Crystal	Symmetry	Case	Method	Remark	Result
neutral Ba atom interacting with a neutral W atom in vacuum	-	lowest electronic state obtained, classical binary collision, repulsive part of the potential only, barium on tungsten at rest, incident energy in the lab frame	scalar-relativistic r²SCAN	not checked against measurements	nuclear stopping cross section (at 175 eV) 491 eV Å²; nuclear stopping cross section (at 524 eV) 966 eV Å²; nuclear stopping cross section (at 1747 eV) 1860 eV Å²; nuclear stopping cross section (at 5241 eV) 3140 eV Å²
low-density non-crystalline InGaZnO4 (mass density 4.75 g/cm³)	-	O atom (neighbours Zn at 1.91 Å (which has 3 O), In at 2.07 Å (5 O), In at 2.15 Å (3 O); 2.88 Å from the defect) at an O vacancy holding one H (charge 0; as H on metal; the missing O was bonded to 2 In, 1 Ga and 1 Zn; nearest metals Zn at 2.0 Å, Ga at 2.2 Å, In at 2.6 Å, In at 2.9 Å and Ga at 3.2 Å)	r2SCAN meta-GGA	not checked against measurements; a learned potential made the glass; this form is never the stable one in HSE06	isotropic ¹⁷O hyperfine coupling -133 MHz; principal ¹⁷O hyperfine value (smallest in size) -124 MHz; principal ¹⁷O hyperfine value (middle in size) -124 MHz; principal ¹⁷O hyperfine value (largest in size) -151 MHz
Rh(acac)(CO)2 adsorbed on Rh(111) precovered with 10.2 H per nm²	-	1.57 nm² cell, acac: acetylacetonate	rev-vdW-DF2	-	shortest bond from adsorbate Rh to surface Rh 2.53 Å; shortest bond from adsorbate C to surface Rh 1.95 Å; longest C-C bond length within the adsorbate 1.50 Å; longest Rh-O bond length within the adsorbate 2.12 Å; longest C-O bond length within the adsorbate 1.27 Å; longest Rh-C bond length within the adsorbate 2.05 Å
chlorine-terminated Ge(110) surface	-	reaction GeH4(g) + Cl* → GeH3* + HCl(g) (exchange with a surface group; the two bonds swap partners) at a surface Ge atom, 1.36 nm² supercell	r²SCAN+rVV10	includes the strain of a crowded layer	zero-point correction to the activation barrier (from the adsorbed state) -0.06 eV; zero-point correction to the transition-state energy (relative to the separated reactants) -0.04 eV; zero-point correction to the adsorption energy before reaction 0.02 eV; zero-point correction to the reaction energy (from the separated reactants to the separated products) -0.01 eV
aluminum nitride (AlN)	-	Zn interstitial (Zn_i), charge state q = 0	r²SCAN + T-matrix	not checked against measurements	resonant phonon-scattering frequency 2.6 THz
gas-phase reaction e + WClBr → WBr + Cl⁺ + 2e	-	-	r²SCAN-D4//ωB97X-D3(BJ)	not checked against measurements; a ground state's spin is unsure	thermochemical threshold energy at 0 K 17.58 eV
[Ca(OH)2(H2O)6] in water	-	distorted dodecahedral, singlet	ωB97M-V/SMD//B3LYP-D4 with no outer waters	-	HOMO energy -10.037 eV; LUMO energy (may be a diffuse state) 0.487 eV; continuum solvation energy -159.0 kJ/mol; dipole moment 9.72 D
perovskite CaTiO3 with 1 Y for Ti and 1 F for O in 8 formula units	-	lowest arrangement found, stress-free, space group P1, pseudocubic axes a ≤ b ≤ c, single domain at 0 K and fixed strain	r²SCAN+rVV10 with PBEsol's Born charges and ε∞	this method missed its lab check; the cell is polar, so this may be a frozen ferroelectric's response; r2SCAN+rVV10 overestimates undoped CaTiO3's permittivity	mean static permittivity 73.9; static permittivity along a 72.9; static permittivity along b 76.7; static permittivity along c 72.1
Ti-doped t-HfO2 (P42/nmc, 12.5% Ti on cation sites)	-	0 GPa, Hf28Ti4O64 quasirandom supercell, single configuration	r2SCAN meta-GGA	not checked against measurements; the tetragonal cell is distorted, and is tetragonal only on average	computed band gap (counting any defect levels) 3.57 eV
GaCl3 adsorbed on the hydroxylated monoclinic HfO2 (-111) surface (2.3 terminal OH/nm² and 2.3 bridging OH/nm²)	-	not dissociated, surface concentration 0.76E14 cm-2	r²SCAN+rVV10	not checked against measurements; counts from the monomer, though the vapour can be largely dimers	adsorption energy (negative if bound) -2.71 eV
bare Ir(111)	-	surface Ir atom (bonded to 9 Ir, and to Ge of the adsorbate; 0.1 Å above the adsorbate-free surface's top heavy atom) beside the adsorbed product of the step GeH4 → GeH3* + H*, coverage 0.98 per nm²	r²SCAN ΔSCF on r²SCAN+rVV10 geometries	its lab check passed, but had no case like this; the product may have lower forms	core-level Ir 4f7/2 binding energy (from the Fermi level, calibrated to one measured line) 60.41 eV; core-level Ir 4f7/2 binding-energy shift (relative to the substrate's own line) -0.40 eV; initial-state part of the Ir 4f7/2 shift (relative to the substrate's own line) -0.54 eV; final-state (screening) part of the Ir 4f7/2 shift (relative to the substrate's own line) 0.14 eV
Sc-doped antipolar orthorhombic Pbca Hf0.5Zr0.5O2 with 6.25% Sc on the cation sites and 1.56% charge-compensating O vacancies on the O sites	-	epitaxially strained to the (111) plane of the polar phase at -3% biaxial strain, in its own lowest-energy orientation, single Hf15Zr15Sc2O63 SQS	DFT (PBEsol)	not checked against measurements	energy relative to the polar Pca21 film -16.5 meV per formula unit
bixbyite indium(III) oxide	-	Al-C pair (Al_In–C_O), charge +2, C1 symmetry, local vibrational mode: the 7th highest of 7, in a phonon gap	r2SCAN meta-GGA	its lab check passed, but had no case like this; the structure may be metastable in r2SCAN	isotope shift of the harmonic wavenumber (¹³C in place of ¹²C at the defect's C) -0.4 cm-1
gaseous AsMe2(NCO)	-	name: (isocyanato)dimethylarsine	B2GP-PLYP-D3(BJ)//ωB97X-D3(BJ)	not checked against measurements	vertical ionization energy 9.12 eV; adiabatic ionization energy 8.57 eV; adiabatic electron affinity (the anion is in loosely held pieces) 0.37 eV; anion vertical detachment energy (the anion is in loosely held pieces) 2.85 eV
the gas-phase ion-pair formation e⁻ + ScCl2Br → ScClBr⁺ + Cl⁻ + e⁻	-	-	ωB97M-V//ωB97X-D3(BJ)	not checked against measurements	thermochemical threshold energy at 0 K 8.65 eV
HfO2 with the monoclinic P21/c structure, Be acceptors on 6.25% of the cation sublattice, O-site vacancies (3.12%) providing charge compensation	-	0 GPa, Hf30Be2O62 quasirandom supercell, single configuration	HSE06 hybrid DFT	not checked against measurements	shortest edge of the pseudocubic cell 5.137 Å; middle edge of the pseudocubic cell 5.143 Å; longest edge of the pseudocubic cell 5.317 Å
gallium(III) oxide (Ga2O3)	C2/m	monoclinic β-gallia structure with a > c > b and β = 104°, tensile loading in the [010] direction, all other stresses zero	r2SCAN meta-GGA	-	lowest phonon frequency (over a small supercell's wavevectors without the translations, negative if imaginary, at 5% tensile strain) 3.17 THz; lowest phonon frequency (over a small supercell's wavevectors without the translations, negative if imaginary, at 7.5% tensile strain) 2.72 THz
tetragonal (P42/nmc) HfO2 with Ti on 6.25% of the cation sites	-	clamped to the polar phase's (111) plane at 0% biaxial strain, in its own lowest orientation, one quasi-random Hf30Ti2O64 cell	r²SCAN+rVV10	this method missed its lab check; the tetragonal cell is distorted, and is tetragonal only on average; functionals disagree widely	mean static permittivity (at fixed strain) 207.1; static permittivity normal to the film (at fixed strain, with its fourfold axis at about 55° to the film's normal) 41.5; lowest principal static permittivity (at fixed strain) 17.7; middle principal static permittivity (at fixed strain) 49.3; highest principal static permittivity (at fixed strain) 554.2
interstitial F at the Σ7 (321)[-111] symmetric tilt grain boundary in CsCl-type RuAl	-	area per solute atom of 1.00 nm²	RPBE	not checked against measurements	Rice-Wang change in the work of separation per solute atom (negative if embrittling) (solute left where the cleavage finds it) -2.45 eV
amorphous gallium-zinc oxide (2:1 Ga:Zn)	-	Zn atom (with a share of the trapped electrons; neighbours O at 1.94, 1.97 and 1.99 Å; nearest metal Ga at 2.49 Å; 2.74 Å from the defect) at interstitial H (charge -1; as a hydroxyl; nearest metals Ga at 2.5 Å, Ga at 2.5 Å, Zn at 2.6 Å, Zn at 2.7 Å and Ga at 3.1 Å)	r2SCAN meta-GGA	not checked against measurements; a learned potential made the glass; metals trap two of the electrons, and in HSE06 such forms are almost never as stable as charge +1; includes a lasting rearrangement of the glass; without the cell's charged background, about 0.2 eV higher per unit of positive charge; with the core hole its sign may differ	initial-state Zn 1s binding-energy shift (relative to its element's mean in the defect-free film) 0.96 eV; initial-state Zn 1s binding-energy shift (relative to the same atom without the defect) 1.45 eV
a stack of MoS2, WS2 and WS2 (bottom to top) in AbA CaC AbA stacking	-	sites lettered from the bottom, anions in capitals, strained to a common lattice	r²SCAN+rVV10	not checked against measurements	valence band maximum relative to the vacuum above (at Γ) -5.453 eV; share of the valence band maximum on layer 1 from the bottom 15 %; share of the valence band maximum on layer 2 from the bottom 58 %; share of the valence band maximum on layer 3 from the bottom 28 %; conduction band minimum relative to the vacuum above (at K) -4.362 eV; share of the conduction band minimum on layer 1 from the bottom 100 %
initially bare NiSi(010), in the setting Pnma, whose b is the shortest axis, after adsorbing 21.3 H per nm²	-	1.13 nm² cell	r²SCAN+rVV10	a rebuilt layer, which a real surface needn't reach; the starting surface has a lower form	work function 4.66 eV; change in work function from the unmodified surface -0.12 eV
an O vacancy with added 2 F near the interface of amorphous SiO2 on amorphous InGaZnO4 (model 2)	-	3.2 Å into the amorphous InGaZnO4 from interface 1	r2SCAN meta-GGA	one site in one model; includes a wider rearrangement of the stack; not checked against measurements	binding energy (positive if bound) relative to 2 free F atoms (charge 0 before and after) 10.13 eV; binding energy (positive if bound) relative to 2 free F atoms (Fermi level at the CBM of amorphous InGaZnO4) 10.13 eV
gaseous InH2(OSiMe3)	-	name: dihydrido(trimethylsiloxo)indium	r²SCAN-D4//ωB97X-D3(BJ)	not checked against measurements	vertical ionization energy 9.05 eV; adiabatic ionization energy 8.35 eV; vertical electron affinity 0.39 eV; adiabatic electron affinity 1.00 eV; anion vertical detachment energy 1.92 eV
formation of Mo(NH2)F* and H* from Mo(NH3)F* on the Mo/N-terminated β-Mo2N(001) slab	-	-	optB88-vdW//rev-vdW-DF2	the same calculation in rev-vdW-DF2 missed its lab check	activation barrier from the adsorbed reactant 0.57 eV
a-InGaZnO (In:Ga:Zn = 2:1:1)	-	O vacancy (charge +1; the missing O was bonded to 3 In and 1 Zn; nearest metals In at 2.1 Å, Zn at 2.2 Å, In at 2.2 Å, In at 2.6 Å and Ga at 3.3 Å)	HSE06 hybrid DFT	not checked against measurements; a learned potential made the glass; it may ionize in a larger cell	energy relative to the mean of the two neighbouring charge states (positive if this form is never stable) 1.10 eV
SiBrCl(ads) → SiBr(ads) + Cl(ads) on Si-terminated tetragonal MoSi2(112)	-	-	harmonic transition-state theory on rev-vdW-DF2	this method missed its lab check on barriers	log10 of the forward rate constant in s⁻¹ (200 °C) 9.6; log10 of the forward rate constant in s⁻¹ (300 °C) 10.1; log10 of the forward rate constant in s⁻¹ (400 °C) 10.4
amorphous In-Ga-Zn oxide (In:Ga:Zn = 2:1:2)	-	O atom (bonded to 2 In, 1 Ga and 1 Zn at 1.90 to 2.36 Å), defect-free, quenched sample 3	HSE06 on r²SCAN geometries	such values missed their lab check; a learned potential made the glass	quadrupole coupling C_Q of ¹⁷O -3.82 MHz
clean hexagonal La2O3(0001) surface	-	reaction La(acac)2* + Hacac(g) → La(acac)3* + H* (on O) at a top La atom (originally bonded to 6 O), 1.20 nm² supercell	rev-vdW-DF2//r²SCAN+rVV10	not checked against measurements; a state may be metastable; crowded by its periodic images	reaction energy of the ligand's uptake -1.87 eV
gas-phase reaction WOF2 → WF2 + O	-	-	a collision-limit estimate on ωB97M-V//PBE0-D3(BJ) with Lindemann falloff	not checked against measurements; unsure, as CCSD(T) disagrees; spin-orbit coupling is treated only roughly; a ground state's spin is unsure	log10 of an upper bound on the rate constant in s⁻¹ (300 °C, in 100 Pa of N2) -49.8
an extra F atom in amorphous Ti35Si22N43	-	mean over cells, without zero-point energy	RPBE on rescaled r²SCAN geometries	not checked against measurements; the glass itself settled at a site, which makes this unsure; a learned potential made the glass	solution energy at the most stable site (per atom, from F2 gas) -3.75 eV
tetragonal rutile tin dioxide	-	Mo interstitial (Mo_i)	DD-RSH-CAM	a lower state may be missing; less sure for a partly filled d or f shell; the host's gap may be too wide; this method missed its lab check	transition level above valence band (+3/+2) 3.63 eV; transition level below conduction band (+3/+2) 0.51 eV